Calculated properties

Compound  Symmetry  Theory  ε2^inter(3 eV)  ε2^inter(5 eV)
tetragonal Y2Pt2Bi  #127  DFT (r2SCAN)  14  7.7